| Compound | Case | Functional | Remark | Work function Φ [eV] |
|---|---|---|---|---|
| TiSTe | two-dimensional (2D) nanosheet, isotropic in-plane strain of -2% | DFT-PBE | doubtful | 5.12 |
| HfSeTe | two-dimensional (2D) nanosheet, in the MoSeTe lattice | DFT-PBEsol | - | 4.45 |
| SrHfTe$_6$ | two-dimensional (2D) nanosheet | AM05 | doubtful | 4.97 |
| ZrSnSe$_4$ | two-dimensional (2D) nanosheet, in the ZrSnS$_4$ lattice | DFT-HSE06 | doubtful: this k-mesh is coarse for a metal | 6.00 |